crystal & case & functional & remark & E_seg at the most stable segregation site, relative to a substitutional site in bulk IrAl (negative if bound) [eV] \\
\hline
S_Al at the Σ3 (112)[1-10] STGB in CsCl-type IrAl & one solute atom per 0.88 nm² & r2SCAN & not checked against measurements & -1.79 \\